Calculated properties

r2SCAN meta-GGA run on F at the coincidence-site interface joining W(001) to TiN(001), areal solute density 1/0.80 nm⁻², commensurate 8:9 surface cells, θ = 45°, ε(TiN) = -0.2%, -0.2% (remark: not checked against measurements; an idealized interface, with no sites tried inside the TiN) finished: E_seg,FS (solute, bulk W substitutional site to W fracture surface, negative if bound) = -7.21 eV